DFT-HSE06 gives Na substituting for Pb (next to 1 S and 5 Te) in Pb6STe5 (P-1) (1 in 12) a theoretical widest gap near the Fermi level of 1.070 eV and a theoretical gap between filled and empty levels of 0.000 eV. GW (G0W0 from r2SCAN) predicts that a S-for-O substitution (SO) (site 1 of 9) in monocalcium silicate-walstromite (1 of 36 replaced) has a theoretical widest gap near the Fermi level of 6.763 eV and a theoretical gap between filled and empty levels of 6.763 eV.